DFT results

Formula & Case & Method & Remark & E$_{seg}$ relative to a substitutional site in bulk Ru (negative if bound) [eV] \\
\hline
Sn solute at the Σ7(21-30)[0001] STGB in hcp Ru & substituting for Ru 0.8 Å from the boundary plane, one solute atom per 0.61 nm² & r2SCAN & this method missed its lab check & -0.70 \\